At the DFT-r2SCAN level, Ti2RuNiGe2 (Pmn21) shows a cell volume per atom of 15 A^3/atom.
At the HSE06+D3(BJ) level, a 2D form of PtSe6Ta2 (C2/m) (1L nanosheet) (remark: doubtful: it includes the strain energy of another functional's geometry) shows an E_f of -0.6 eV atom⁻¹.